Computed values

According to TASK, Zn on Hf's site near the interface of amorphous HfO2 on amorphous InGaZn4O7 (2.5 Å into the amorphous HfO2 from interface 1, at a site bonded to 7 O) (remark: one site in one model; a metastable level in HSE06; the same calculation in HSE06 missed its lab check) has a (+1/0) charge transition level above the a-InGaZn₄O₇ VBM of 0.18 eV, a (0/-1) charge transition level above the a-InGaZn₄O₇ VBM of 1.02 eV and a (-1/-2) charge transition level above the a-InGaZn₄O₇ VBM of 0.46 eV. At the DFT-HSE06 level, In interstitial near the amorphous Al₂O₃/amorphous InGaZn₄O₇ interface (0.7 Å inside a-InGaZn₄O₇ from interface 2, O coordination number 5 (q = +3) and 5 (q = +1)) (remark: one site in one model; one charge is only metastable; the glass itself may hold the carrier; includes a wider rearrangement of the stack; the defect moves or rebonds away from this site; not converged with the cell's size; this method missed its lab check) shows a (+3/+2) charge transition level above the a-InGaZn₄O₇ VBM of 3.06 eV, an Ec − E(+3/+2), amorphous InGaZn₄O₇ of -0.59 eV, a (+3/+2) charge transition level above the a-Al₂O₃ VBM of 3.19 eV, an Ec − E(+3/+2), amorphous Al₂O₃ of 2.25 eV, a (+3/+1) charge transition level above the a-InGaZn₄O₇ VBM of 2.82 eV and an Ec − E(+3/+1), amorphous InGaZn₄O₇ of -0.34 eV.